DFT results

Task: estimate the TASK result for an O vacancy with added H near the interface of orthorhombic Hf0.5Zr0.5O2(100) on amorphous SiO2 (1.9 Å into the amorphous SiO2 from interface 1) (remark: one site in one model; a metastable level in HSE06; the same calculation in HSE06 missed its lab check).
Answer: defect charge transition energy (0/-1) above the valence band edge of orthorhombic Hf0.5Zr0.5O2 1.94 eV